Q: What does CHGNet 0.3.0 (machine-learned potential) give for cadmium manganese rhenium oxide (Cd2MnReO6) (space group Fm-3m, no. 225)?
A: The mean atomic volume is 12.9 Å³/atom.

Q: What does optPBE-vdW give for Al4Ga4Sb5As3 (space group P3m1, no. 156) (-0.75% biaxial strain parallel to (11-20))?
A: The mean atomic volume is 27.6 Å³/atom.

Q: What does DFT (LDA) give for anti-CdCl2-type cesium monoxide (+1.5% biaxial strain parallel to (0001))?
A: The average ε_∞ is 4.694, the long-wavelength refractive index n_∞ averaged over polarisation directions is 2.166 and the lowest zone-center optical phonon frequency (negative if imaginary) is 54.25 cm^-1.

Task: estimate the DFT-r2SCAN result for GaAlCu2SSe3 (space group P1, no. 1).
Answer: conduction-band effective mass 0.15 m0